DFT results

Task: estimate the r2SCAN+U result for orthorhombic CaVO3 (Pnma).
Answer: rms displacement along one axis at 0 K (Ca) 0.049 Å, rms displacement along one axis at 0 K (V) 0.037 Å and rms displacement along one axis at 0 K (O) 0.056 Å

Task: estimate the HSE06 + spin-orbit coupling result for electrons as charge carriers in tetragonal CsHF₂.
Answer: highest power factor over relaxation time (300 K) 3.0 ×10¹⁰ W/(m K² s), highest power factor over relaxation time (600 K) 8.4 ×10¹⁰ W/(m K² s) and highest power factor over relaxation time (900 K) 15 ×10¹⁰ W/(m K² s)

Task: estimate the r2SCAN+rVV10 result for Sr3EuCl8 (I4/mmm) (at 300 K).
Answer: lattice thermal conductivity within one 100 nm grain (a) 2.0 W/(m K), lattice thermal conductivity within one 100 nm grain (b) 2.0 W/(m K) and lattice thermal conductivity within one 100 nm grain (c) 1.9 W/(m K)

Q: What does r2SCAN give for monoclinic GaHfF₅ (C2/c, monoclinic) (remark: has imaginary modes)?
A: The electronic permittivity is 2.54, the refractive index is 1.59, the birefringence is 0.038, the reflectance below the gap is 0.052, the electronic polarisability is 9.84 Å³ per formula unit and the highest polar longitudinal frequency is 594 cm-1.